DFT results

Q: What does hybrid DFT (HSE06) give for the Nb-Y pair (NbHf–YHf) in monoclinic hafnium oxide (charge -1, spin 1/2, about C1 symmetry, nucleus: Nb with 7 O at 2.00 to 2.26 Å, part of the defect and with the most spin) (remark: transition-metal guests' couplings missed their lab check; the orbital term is left out, and may be large)?
A: The anisotropic hyperfine constant b of ⁹³Nb (A∥ = a + 2b) is -97.1 MHz.